Simulation summary

We ran hybrid DFT (HSE06) on Ta2SrO6 (space group P4/mmm) and found that its theoretical widest gap near the Fermi level is 3.632 eV and its theoretical gap between filled and empty levels is 3.632 eV. Experimentally, Ta2SrO6 (phase not stated) has a band gap of 4.4 eV (powder). When neutral V_B in GaCrB2O6 (space group R-3) (40-atom supercell) is calculated with hybrid DFT (HSE06) (remark: doubtful), the theoretical widest gap near the Fermi level is 2.243 eV. We ran HISS on ZnSi34C35 (space group R3) and found that its theoretical widest gap near the Fermi level is 2.056 eV, its theoretical gap between filled and empty levels is 0.764 eV and its largest spin moment on one atom is 0.333 μB. When MgAgCl3 (space group P21/m) is calculated with DFT (PBEsol), the theoretical widest gap near the Fermi level is 2.697 eV and the theoretical gap between filled and empty levels is 2.697 eV. When Sc_Lu (site 2 of 3) in Lu3YLa2O9 (space group P3m1) (1 out of 9) is calculated with DD-PBE0, the theoretical widest gap near the Fermi level is 5.959 eV and the theoretical gap between filled and empty levels is 5.959 eV. We ran hybrid DFT (HSE06) on Sb substituting for Cd (site 5 of 5) in Cd5ZnSe5Te (space group Pmm2) (1 in 10) and found that its theoretical widest gap near the Fermi level is 1.160 eV and its theoretical gap between filled and empty levels is 0.000 eV. When Ga substituting for Ni in NiTa2O6 (space group P42/mnm) (1 in 4) is calculated with DFT (r2SCAN), the theoretical widest gap near the Fermi level is 1.764 eV and the theoretical gap between filled and empty levels is 0.000 eV. When NbVO5 (space group Pmn21) is calculated with HISS, the theoretical widest gap near the Fermi level is 4.226 eV and the theoretical gap between filled and empty levels is 4.226 eV.